Computed values

GW (G0W0 from HSE06) predicts that YHBrI in P63mc has a calculated band gap of 5.18 eV.

SevenNet-l3i5 (machine-learned potential) gives CdSe5Sn4 in I4/m, tetragonal (remark: doubtful: the cell's symmetry or starting geometry may have kept it from a lower structure) a heat of formation of -0.44 eV/atom.

HSE06 predicts that RuSi2V5 in P-4m2, tetragonal has a density of states N(E) averaged over approximately EF ± 0.2 eV of 0.356 states/eV per atom.

r2SCAN+SOC predicts that B3KS5 in P1, triclinic has a volume per atom of 20.9 Å^3/atom.

LDA predicts that Mg5SeZn in P4/mmm, tetragonal has a volume per atom of 21.2 Å^3/atom.

rVV10 gives FeCoS2 in P-4m2 (on the lattice of MnCoS2) a lowest zone-centre optic mode frequency (negative when imaginary) of 220.8 cm^-1.

HSE06 predicts that Pb4SSe2Te in R3m, rhombohedral (pressure: 1.5 GPa) (remark: without LO-TO splitting) has an ω_max(Γ) of 206 cm^-1.

Experiment gives Al2O3 (phase not stated) a formation enthalpy of -1678 kJ/mol. r2SCAN predicts that Al2O3 in R3m, rhombohedral has a heat of formation of -3.27 eV/atom.